Computed values

Task: estimate the HSE result for the (110) surface of Be2SnGeP4 (I-4) (ending in P over BeSn, from the bulk band edges).
Answer: electron affinity (EA) 3.94 eV